Computed values

Within PBEsol, Cs2RbRhF6 (space group R-3) is found to have a formation enthalpy of -2.38 eV atom⁻¹. C2 N4 Nb1 Zr5 (space group #187) was studied in LDA (remark: doubtful: it includes the strain energy of another functional's geometry), where its formation enthalpy equals -1.57 eV atom⁻¹.